Within transition-state theory on r²SCAN+rVV10 (no better than guessing on published processes), the initial uptake of bis(tert-butylimido)bis(dimethylamido)molybdenum after the inhibitor (dimethylamino)trimethylsilane (100 Pa; a layer with a one-molecule gap in each cell wherever it stays) on adsorbate-free W(110) against non-crystalline Si3N4 with 4.3 NH2 and 4.3 NH per square nanometre (partial pressure of the precursor: 10 Pa) (remark: this method missed its lab check on sticking probabilities; first steps on ideal surfaces, not a film's selectivity; one patch of a glass that a learned potential made; the slab has a lower form; this approach missed its lab check on selectivity; uptake on W(110) may be too high) is found to have a log10 of the W(110)/Si3N4 uptake rate ratio at 150 °C of 4.6, a log10 of the W(110)/Si3N4 uptake rate ratio at 250 °C of 5.5 and a log10 of the W(110)/Si3N4 uptake rate ratio at 350 °C of 6.0.